Computed values

Crystal	Space group	Case	Functional	Remark	Result
ordered ZnSe0.5Te0.25S0.25	I-42m, No. 121	(100) surface, thickness t = 11.4 Å	GGA-PBEsol	-	calculated band gap 0.65 eV
beta-TaNO	-	-	GGA-PBEsol	-	shortest distance between two atoms 2.011 Å
CsCl-type IrAl	-	neutral Al vacancy defect, 32-atom simulation cell	AM05	doubtful	density of states within about 0.4 eV of the Fermi level 0.134 states/eV per atom
PbBr2 (lead dibromide)	Cmce, No. 64	isolated sheet, 2L	r²SCAN+rVV10	-	cleavage energy 0.16 J/m²
ordered Na2Sr0.5Ca0.5V4O12	P422, No. 89	-	GGA-PBEsol	-	volume 14.3 Å³ per atom
MnP-type nickel monosilicide	-	(100) surface, thickness t = 7.8 Å	DFT-LDA	-	density of states within about 0.2 eV of the Fermi level 0.555 states/eV per atom
BiSb3Se2TeS3	-	isolated sheet	GGA-PBE	doubtful	electron affinity 4.52 eV
rutile-type iridium dioxide	-	neutral interstitial H, 24-atom simulation cell	GGA-PBEsol	doubtful: the average over energy may be far from the value at the Fermi level itself, and can even change the other way	density of states within about 0.4 eV of the Fermi level 0.433 states/eV per atom